We ran rev-vdW-DF2 on r2SCAN+rVV10 geometries on one CO molecule in densified amorphous SiO2 network (at one cell's lowest site, centred 2.99 Å from the nearest atom of the undisturbed glass, closest contact O to O 2.91 Å) (remark: not checked against measurements; the glass is a bond-switching model) and found that its insertion energy (from the gas phase, negative when bound) is -0.26 eV.

When I trapped at a vacancy of Al in CuAl2 in I4/mcm (I next to 4 Cu and 11 Al, including the vacancy's formation, I taken from I2 gas, removed Al referred to the pure element) is calculated with RPBE on rescaled r2SCAN geometries (remark: not checked against measurements), the heat of solution without zero-point correction is 2.51 eV and the impurity solution energy after r2SCAN zero-point correction is 2.52 eV.

When a Co-for-Ta substitution (Co_Ta) in TaN (tantalum nitride) in P-6m2, hexagonal (rich limits set by the pure elements or spontaneous vacancies, ignoring other compounds) is calculated with RPBE on r2SCAN geometries (remark: not checked against measurements), the Co impurity formation energy in the Ta-rich limit, referenced to bulk Co is 3.16 eV and the Co impurity formation energy in the N-rich limit, referenced to bulk Co is 1.27 eV.

When interstitial Cu in amorphous ZrSiO4 (charge +1, Fermi level at mid-gap, mean over cells' lowest sites) is calculated with PBEsol on r2SCAN geometries (remark: not checked against measurements; a learned potential made the glass), the E_sol vs. bulk Cu is 0.46 eV and the solution energy relative to a free Cu atom is -3.62 eV.

We ran rev-vdW-DF2 on r2SCAN+rVV10 geometries on one Ne atom in amorphous organosilicate dielectric (SiCOH) containing one -CH3 group per silicon atom (simulated as Si22C22O33H66) (at one cell's lowest site, centred 2.48 Å from the nearest atom of the undisturbed glass, closest contact Ne to H 2.69 Å) (remark: not checked against measurements; the glass is a bond-switching model) and found that its insertion energy (from the gas phase, negative when bound) is -0.09 eV.

When the P interstitial (P_i) in TiSi2 (titanium disilicide) in Fddd, orthorhombic (most stable site, P taken from PH3 with release of H2) is calculated with RPBE on rescaled r2SCAN geometries (remark: not checked against measurements; a lower, broken-up form of the interstitial isn't counted), the heat of solution without zero-point correction is 2.43 eV and the impurity solution energy after r2SCAN zero-point correction is 2.25 eV.

When interstitial Li in amorphous InGaZnO4 (charge +1, Fermi level at mid-gap, mean over cells' lowest sites) is calculated with r2SCAN (remark: not checked against measurements; a learned potential made the glass), the E_sol vs. bulk Li is -3.46 eV and the solution energy relative to a free Li atom is -5.04 eV.

When a Co-for-Zr substitution (Co_Zr) in ZrN (zirconium nitride) in Fm-3m, cubic is calculated with optB86b-vdW on r2SCAN geometries (remark: not checked against measurements), the solution energy of Co relative to bulk Co and bulk Zr is 4.26 eV.

When a Zn-for-C substitution (Zn_C) in TiC (titanium carbide) in Fm-3m, cubic is calculated with RPBE on r2SCAN geometries (remark: not checked against measurements), the defect formation energy of dissolved Zn, carbon chemical potential from diamond, Zn from its bulk is 3.30 eV.

We ran r2SCAN on Ir on Al's site in TiAl3 in I4/mmm (the lowest of the inequivalent sites) (remark: not checked against measurements) and found that its solution energy of Ir relative to bulk Ir and bulk Al is -0.45 eV.

When the He interstitial (He_i) in RuAl (ruthenium aluminide) in Pm-3m, cubic (most stable site, He next to 2 Ru and 4 Al, He taken from He gas) is calculated with r2SCAN+rVV10 on rescaled r2SCAN geometries (remark: not checked against measurements), the heat of solution without zero-point correction is 4.66 eV and the impurity solution energy after r2SCAN zero-point correction is 4.76 eV.

We ran r2SCAN on interstitial Mo in amorphous Ta75Si25 (relaxed from the largest voids, mean over sites) (remark: not checked against measurements; a learned potential made the glass) and found that its E_sol vs. bulk Mo is 1.18 eV.